Computed values

We ran PBEsol on In3Sn2 in Fmmm (+2.4% biaxial strain in the (001) plane) and found that its lattice parameter a is 4.485 Å, its unit cell dimension b is 4.894 Å, its lattice parameter c is 23.88 Å, its density ρ is 7.372 g cm⁻³, its mean nearest-neighbour distance is 3.270 Å and its d_min(Sn–first shell) is 3.265 Å.

When NaInO2 in P3m1 (at 4 GPa) is calculated with PBE, the lattice parameter a is 3.492 Å, the lattice parameter c is 5.910 Å, the density ρ is 4.517 g cm⁻³, the mean nearest-neighbour distance is 2.070 Å and the average distance from the Na site to its 4 nearest neighbors is 2.214 Å.

We ran PBEsol on ordered Hf0.25Ti0.75O2 in C2/m and found that its lattice parameter a is 9.270 Å, its unit cell dimension b is 6.028 Å, its lattice parameter c is 4.654 Å, its density ρ is 5.748 g cm⁻³, its mean nearest-neighbour distance is 1.958 Å and its ∠(a, c) of the conventional cell is 90.38 deg.

We ran PBE on Sc2InGaO6 in P-3m1 ([0001] axis strained uniaxially by +1.5%) and found that its lattice parameter a is 3.394 Å, its lattice parameter c is 12.78 Å, its density ρ is 4.825 g cm⁻³, its mean nearest-neighbour distance is 2.095 Å, its d_min(In–first shell) is 2.246 Å and its longest In bond length in the first coordination shell is 2.246 Å.

When willemite-II silicon nitride ((111) biaxial strain, ε = -1.2%) is calculated with PBEsol, the lattice parameter a is 6.417 Å, the density ρ is 3.527 g cm⁻³, the mean nearest-neighbour distance is 1.734 Å, the d_min(N–first shell) is 1.732 Å, the longest N bond length in the first coordination shell is 1.743 Å and the strain along the (111) plane normal is 0.556 %. Experimentally, unstrained Si3N4 (hexagonal) has a density of 3.17 g/cm³.

We ran r2SCAN+D3(BJ) on NbMoReWS8 in Pmm2 and found that its lattice parameter a is 3.237 Å, its unit cell dimension b is 11.96 Å, its lattice parameter c is 5.548 Å, its density ρ is 6.303 g cm⁻³, its mean nearest-neighbour distance is 2.402 Å and its d_min(W–first shell) is 2.412 Å.

When KLaHf2O6 in P4/mmm (at 6 GPa) is calculated with PBEsol, the lattice parameter a is 4.018 Å, the lattice parameter c is 8.150 Å, the density ρ is 7.963 g cm⁻³, the mean nearest-neighbour distance is 2.174 Å, the d_min(Hf–first shell) is 2.012 Å and the longest Hf bond length in the first coordination shell is 2.063 Å.

We ran PBEsol on HfZrO4 in Pmmn (at 3 GPa) and found that its lattice parameter a is 3.555 Å, its unit cell dimension b is 3.555 Å, its lattice parameter c is 10.23 Å, its density ρ is 8.567 g cm⁻³, its mean nearest-neighbour distance is 2.066 Å and its d_min(Hf–first shell) is 2.061 Å.